tetragonal MgPt2Ga in I4/mmm, #139, neutral Mg vacancy, 32-atom supercell / PBEsol / DOS near E_F (about ±0.4 eV): 0.225 states/eV per atom
orthorhombic LiAlSe2 in Pna21, #33, neutral Al vacancy, 32-atom supercell / HSE06 / mean outward displacement of first-shell atoms from the defect site: -0.337 angstrom / maximum atomic displacement in the host lattice: 0.851 angstrom